Simulation summary

According to DFT-HSE06, Pt3Se6Te2V [P-3m1, no. 164] has a largest spin moment on one atom of 1.923 μB.
According to N12, elpasolite CrF6K2Na has a largest spin moment on one atom of 2.752 μB.